DFT results

[HISS] V_O with added F near the a-SiO2/a-InGaZnO4 interface, 6.4 angstroms inside the InGaZnO4 (amorphous) from interface 1 (remark: one site in one model; a nearby site is lower; a lower state of another sort isn't counted; a lower structure may be missing; not checked against measurements): reaction energy of passivation with F2 as the atomic reservoir, EF at midgap of amorphous InGaZnO4 (negative if exothermic) = -3.57 eV, defect passivation energy using HF precursor, 1/2 H2 released, mid-gap Fermi level of amorphous InGaZnO4 (negative = energy released) = -0.53 eV